We ran PET-OMAD-S (machine-learned potential) on AgCuZnSiS4 in I-4 and found that its C44 is 38.06 GPa, its polycrystalline Poisson's ratio ν (Hill average) is 0.344, its aggregate compressional wave velocity V_P is 5.204 km s⁻¹, its isotropic aggregate V_S is 2.537 km s⁻¹ and its θ_D from elastic constants is 319.0 K. We ran DFT (PBEsol) on GeSi5 in Imm2 (-2.25% uniaxial strain along [010], other dimensions held) and found that its strain energy is 5.992 meV per atom and its uniaxial stress (tension positive) is -4.208 GPa. When Ta3C2 in R-3c is calculated with HSE06 hybrid DFT, the lowest ω_opt(Γ) (< 0 if imaginary) is 111.7 cm⁻¹. When Ca2OPo in P4/nmm is calculated with DFT-LDA (remark: without LO-TO splitting), the highest Γ-point phonon frequency is 443 cm⁻¹. When CoCu2SiSe4 in I-42m is calculated with HSE06 hybrid DFT (remark: not the ground state), the calculated electronic band gap is 1.6 eV. When AgCuIn₂Se₃S in No. 1 is calculated with HSE06 hybrid DFT, the calculated electronic band gap is 1.0 eV. We ran DFT-LDA on PbF₄ in No. 139 (+0.5% biaxial strain in the (001) plane) and found that its strain energy is 0.538 meV per atom and its average of the two in-plane principal stresses (tension taken as positive) is 1.292 GPa. When CaBe in No. 51 is calculated with DFT (PBEsol) (remark: doubtful: the cell and its end members may not have kept one structure), the ΔH_mix from the P63/mmc end members Be and Ca is 359.2 meV per atom. When Zn5Se3Te2 in R3m is calculated with HSEsol+SOC, the calculated electronic band gap is 1.1 eV. When Hg₇S₅Te₂ in No. 160 is calculated with Stillinger-Weber (force field), the lowest ω_opt(Γ) (< 0 if imaginary) is 19.61 cm⁻¹. When MgGaTlSe2Te2 in C2 (+4.5% shear strain between [001] and [010]) is calculated with HSE06 hybrid DFT (remark: without LO-TO splitting), the highest Γ-point phonon frequency is 258 cm⁻¹. When In₃NPSb in No. 1 is calculated with r2SCAN meta-GGA, the V/N is 24 Å³ per atom. We ran r2SCAN meta-GGA on Ti₄GeC₂P in No. 187 and found that its V/N is 13 Å³ per atom. We ran rVV10 on TaSn₃S₅Se₃ in No. 6 and found that its density ρ is 5.209 g/cm³, its mean NN distance is 2.588 Å, its a-axis lattice constant is 5.966 Å, its unit cell dimension b is 3.734 Å, its unit-cell edge length c is 13.37 Å and its lattice angle β of the conventional cell is 91.05 degrees. We ran r2SCAN+SOC on Ti₄MoWAl₆ in No. 12 (+1.6% uniaxial strain along [010]) and found that its calculated electronic band gap is 0.0 eV. We ran r2SCAN+SOC on ZnSnBi₂ in No. 122 (+1.5% uniaxial strain along [001], other dimensions held) and found that its electronic density of states near the Fermi level (within about 0.2 eV) is 0.118 states/eV per atom, its strain energy is 1.281 meV per atom and its uniaxial stress (tension positive) is 0.775 GPa.